epsilon-InSe (P-6m2), sheet, 1 layer by PBE+D3(BJ) -> mean distance to the nearest neighbour 2.662 Å, height between the outermost atoms 5.391 Å, lattice constant a 4.027 Å
TaNbRu2 (P2/m), (100) surface, 13.5 Å film by PBEsol -> mean distance to the nearest neighbour 2.630 Å, distance between the film's outermost nuclei 11.40 Å, shortest distance between two atoms 2.527 Å
1T-tin diselenide (P-3m1, no. 164), isolated sheet, 3 monolayers by PBE+D3(BJ) -> mean distance to the nearest neighbour 2.731 Å, height between the outermost atoms 15.23 Å, mean spacing of the layers 6.017 Å
ordered Sc0.5Al0.5N (P3m1, no. 156), (11-20) surface, slab thickness = 6.7 Å by r2SCAN -> mean distance to the nearest neighbour 1.887 Å, distance between the film's outermost nuclei 5.232 Å, shortest distance between two atoms 1.807 Å
CsAgF3 (I4/mcm), (100) surface, 9.5 Å film by r2SCAN -> mean distance to the nearest neighbour 2.251 Å, distance between the film's outermost nuclei 8.959 Å, shortest distance between two atoms 2.003 Å
CoNiCu (P3m1), (11-20) surface, 5.0 Å film by PBE -> mean distance to the nearest neighbour 2.399 Å, distance between the film's outermost nuclei 3.735 Å, shortest distance between two atoms 2.358 Å
Ga3TeSeS, sheet by PBE -> mean distance to the nearest neighbour 2.460 Å, height between the outermost atoms 5.341 Å, lattice constant a 7.753 Å, lattice constant b 10.18 Å, mean distance from Se to its 3 nearest neighbours 2.515 Å, mean distance from S to its 3 nearest neighbours 2.398 Å
Fe (iron) (Fm-3m, no. 225), (001) surface, slab thickness = 8.5 Å by PBEsol (remark: doubtful) -> mean distance to the nearest neighbour 2.355 Å, distance between the film's outermost nuclei 6.668 Å, shortest distance between two atoms 2.342 Å
W2MoS6 (Cm, no. 8), isolated sheet, 2 monolayers by PBE+D3(BJ) -> mean distance to the nearest neighbour 2.404 Å, height between the outermost atoms 9.202 Å, mean spacing of the layers 6.054 Å
GeSc2Se2Te2 (Imm2, no. 44), (100) surface, slab thickness = 5.6 Å by LDA -> mean distance to the nearest neighbour 2.585 Å, distance between the film's outermost nuclei 3.853 Å, shortest distance between two atoms 2.490 Å
NaLi5P2 (P3m1), (11-20) surface, 10.8 Å film by PBEsol -> mean distance to the nearest neighbour 2.514 Å, distance between the film's outermost nuclei 10.99 Å, shortest distance between two atoms 2.370 Å
TaV2W3 (Cmmm, no. 65), (010) surface, slab thickness = 4.4 Å by LDA -> mean distance to the nearest neighbour 2.539 Å, distance between the film's outermost nuclei 2.232 Å, shortest distance between two atoms 2.484 Å
beta-zirconium monosilicide, (110) surface, slab thickness = 10.5 Å by PBEsol -> mean distance to the nearest neighbour 2.556 Å, distance between the film's outermost nuclei 8.972 Å, shortest distance between two atoms 2.423 Å
FePd2Ni4 (C2/m, no. 12), (100) surface, slab thickness = 4.2 Å by PBEsol -> mean distance to the nearest neighbour 2.441 Å, distance between the film's outermost nuclei 3.584 Å, shortest distance between two atoms 2.354 Å
Sr2MgB2S6 (C2/m), (100) surface, 14.5 Å film by PBEsol -> mean distance to the nearest neighbour 2.090 Å, distance between the film's outermost nuclei 14.29 Å, shortest distance between two atoms 1.762 Å
TaNSe (P21/c, no. 14), (010) surface, slab thickness = 11.5 Å by LDA -> mean distance to the nearest neighbour 2.179 Å, distance between the film's outermost nuclei 11.45 Å, shortest distance between two atoms 1.862 Å
CuIn4 (Ccce, no. 68), (110) surface, slab thickness = 11.0 Å by PBEsol -> mean distance to the nearest neighbour 2.661 Å, distance between the film's outermost nuclei 9.830 Å, shortest distance between two atoms 2.615 Å
Ti (Fm-3m), (001) surface, 6.2 Å film by PBE -> mean distance to the nearest neighbour 2.802 Å, distance between the film's outermost nuclei 3.815 Å, shortest distance between two atoms 2.802 Å
AgCu, film with its surfaces parallel to the (001) planes, ~9 Å thick, outermost Ag replaced by Ni by PBEsol -> mean distance to the nearest neighbour 2.478 Å, height between the outermost atoms 6.281 Å, distance from a replaced site to the nearest atom of the rest of the film 2.391 Å
VMoN2 (P-6m2, no. 187), (11-20) surface, slab thickness = 5.6 Å by PBE -> mean distance to the nearest neighbour 2.006 Å, distance between the film's outermost nuclei 4.044 Å, shortest distance between two atoms 1.935 Å
ordered WGe0.5Si1.5 (Cmmm, no. 65), (010) surface, slab thickness = 11.9 Å by PBEsol -> mean distance to the nearest neighbour 2.567 Å, distance between the film's outermost nuclei 11.12 Å, shortest distance between two atoms 2.456 Å
MgScPtSi (P63mc, no. 186), (10-10) surface, slab thickness = 11.2 Å by PBEsol -> mean distance to the nearest neighbour 2.557 Å, distance between the film's outermost nuclei 10.03 Å, shortest distance between two atoms 2.332 Å
ordered Sc0.5In0.5N (Pmmn, no. 59), (010) surface, slab thickness = 4.6 Å by r2SCAN -> mean distance to the nearest neighbour 2.217 Å, distance between the film's outermost nuclei 2.409 Å, shortest distance between two atoms 2.149 Å
ordered Cd0.5Hg0.5S0.5Te0.5 (R3m, no. 160), (11-20) surface, slab thickness = 8.9 Å by PBE -> mean distance to the nearest neighbour 2.583 Å, distance between the film's outermost nuclei 7.602 Å, shortest distance between two atoms 2.492 Å